Computed values

Q: What does ωB97M-V//r2SCAN+rVV10 give for the reaction Al(NMe2)2* + F* + Ga(NMe2)3(g) → Al(NMe2)3* + GaF(NMe2)2(g) at the added Al atom (originally bonded to 5 F) on α-AlF3(01-12) with one added AlF3 unit (1.92 nm² cell) (remark: not checked against measurements)?
A: The reaction energy of ligand uptake is 0.53 eV.